Computed values

r2SCAN+rVV10 predicts that the etch step CF3I(g) → CF3 (on 1 In) + I (on 1 P) (CF3I breaking its C-I bond) on unpassivated InP(110) surface (surface unit cell of 1.47 nm²) has a Bader charge of the reacting C atom at the transition state of 1.57 e and a Bader charge of the reacting I atom at the transition state of -0.03 e.
r2SCAN+rVV10 gives the reaction GeH4(g) → GeH3* + H* (dissociative adsorption; GeH3 goes to the C atom and H to the Si atom) at two bonded surface atoms (bare Si and bare C) on otherwise H-capped (11-20) surface of the 4H polytype of SiC (1.07 nm² surface cell) (remark: charges from the smooth valence density) a Bader charge of the reacting C atom at the transition state of -2.62 e, a Bader charge of the reacting Si atom at the transition state of 2.72 e, a Bader charge of the reacting Ge atom at the transition state of 1.33 e and a Bader charge of the reacting H atom at the transition state of -0.57 e.